Task: estimate the PBEsol + Landauer transport result for a symmetric Σ5 [001] tilt grain boundary on the (210) plane of CsCl-type NiAl containing Co in place of Al (2.73 solute atoms per nm²) (remark: the same calculation in r2SCAN missed its lab check on pure metals' clean boundaries; what a magnetic solute adds depends strongly on the functional; the functionals differ on the solute's moment; may not be converged).
Answer: specific resistance of one spin channel alone (spin up) 1.94 fΩ m² and specific resistance of one spin channel alone (spin down) 2.22 fΩ m²

Q: What does LDA + Landauer transport give for substitutional Mn on the Ru site at the Σ7(321)[-111] symmetric tilt grain boundary in CsCl-type RuAl (3.0 solute atoms per nm²) (remark: the same calculation in r2SCAN missed its lab check on pure metals' clean boundaries; what a magnetic solute adds depends strongly on the functional; may not be converged)?
A: The specific resistance of one spin channel alone (spin up) is 2.05 fΩ m² and the specific resistance of one spin channel alone (spin down) is 3.32 fΩ m².

Task: estimate the r2SCAN + Landauer transport result for Mn at the Σ5 (001) twist grain boundary in fcc Cu (substituting for Cu, 3.13 solute atoms per nm²) (remark: this method missed its lab check on pure metals' clean boundaries; what a magnetic solute adds depends strongly on the functional; may not be converged).
Answer: specific resistance of one spin channel alone (spin up) 0.321 fΩ m² and specific resistance of one spin channel alone (spin down) 0.620 fΩ m²

Task: estimate the LDA + Landauer transport result for the fcc Ir Σ3(111)[1-10] symmetric tilt GB (coherent twin) with Co solute (substituting for Ir, 3.12 solute atoms per nm²) (remark: the same calculation in r2SCAN missed its lab check on pure metals' clean boundaries; what a magnetic solute adds depends strongly on the functional; may not be converged).
Answer: specific resistance of one spin channel alone (spin up) 0.477 fΩ m² and specific resistance of one spin channel alone (spin down) 0.269 fΩ m²